compound	system	theory	remark	initial-state Zn 1s binding-energy shift (relative to its element's mean in the defect-free film) [eV]	initial-state Zn 1s binding-energy shift (relative to the same atom without the defect) [eV]
non-crystalline In-Zn oxide of metal composition In:Zn = 1:5	Zn atom (bonded to 4 O; 2.39 Å from the defect) at two interstitial H from a split H2 (charge 0; as one H on metal and a hydroxyl; the metals nearest to either H are Zn at 1.7 Å, Zn at 1.7 Å, Zn at 2.3 Å, Zn at 2.4 Å and Zn at 2.6 Å)	DFT (r2SCAN)	not checked against measurements; a learned potential made the glass; with the core hole its sign may differ	0.49	0.54